Computed values

| Compound | Space group | Case | Method | Result |
|---|---|---|---|---|
| Zr8Hf7GeO32 | P-42m | no spin | HSE06 | density 8.05 g/cm^3 |
| ScFeSi3 | I4mm | - | r²SCAN | E_form -0.38 eV/atom |
| NbS3Cl | P2/m | no spin | r2SCAN+rVV10 | atomic volume 22.8 Å3/atom |
| SnCaN2 | R-3m | carriers: electrons, per-atom: 0.05 | r²SCAN | r2SCAN superconducting transition temperature at a doping of 0.05 electrons per atom 1.4 K; anisotropic T_c at a doping of 0.05 electrons per atom (r2SCAN) 3.9 K; r2SCAN electron-phonon coupling constant λ at a doping of 0.05 electrons per atom 0.39; ω_log (r2SCAN, electron doping of 0.05 e/atom) 39.2 meV |
| SrTeO3 (strontium tellurite) | C2/c | - | r2SCANh | theoretical band gap E_g 4.07 eV |
| NdSr3O4 | Pm-3m | - | r2SCAN+rVV10 | density 5.94 g/cm^3; energy relative to the most stable decomposition products 54 meV atom⁻¹; total DOS at the Fermi energy 0.19 per eV per atom |
| PdBe2S3 | P-4m2 | temperature: 300 | r²SCAN | lattice thermal conductivity along the most conductive direction at 300 K (BTE, r2SCAN) 60.56 W/mK; Tr(κ_L)/3 of the isotopically pure material at 300 K (BTE, r2SCAN functional) 49.53 W/mK; Γ_4ph/Γ_total of heat-carrying phonons at 300 K (r2SCAN, BTE) 5.0 %; phonon mean free path at 50% cumulative lattice thermal conductivity at 300 K (BTE, r2SCAN) 106.6 nm; lattice thermal conductivity along the a axis at 300 K from the Boltzmann transport equation with r2SCAN 60.56 W/mK; b-axis lattice thermal conductivity at 300 K from the Boltzmann transport equation with r2SCAN 60.56 W/mK |
| (11-23) OsRe2W3Ti2 surface | R-3m | - | r²SCAN | workfunction 4.16 eV |